Calculated properties

AlN, O<sub>N</sub>–O<sub>N</sub> center, charge -1, spin 1/2, about C1 symmetry, nucleus: Al with 4 N at 1.85 to 1.90 Å, 5.32 Å from the atom with the most spin by hybrid DFT (HSE06) (remark: this charge is never the stable one) => ²⁷Al quadrupolar coupling constant -3.22 MHz, asymmetry parameter η 0.78, integrated spin magnetization in the atom's Voronoi volume 0.009 electrons, net s-electron spin within the atom's projector augmented-wave sphere 0.003 electrons, N<sub>p</sub>↑ − N<sub>p</sub>↓ in the atom's PAW sphere 0.003 electrons, N<sub>d</sub>↑ − N<sub>d</sub>↓ in the atom's PAW sphere 0.001 electrons
α-Al<sub>2</sub>O<sub>3</sub>, C<sub>O</sub>–C<sub>O</sub> center, charge 0, spin 1, about C1 symmetry, nucleus: Al with 5 O at 1.86 to 2.06 Å, 3.28 Å from the atom with the most spin by PBEsol on HSE06 geometries => ²⁷Al quadrupolar coupling constant -4.75 MHz, integrated spin magnetization in the atom's Voronoi volume 0.057 electrons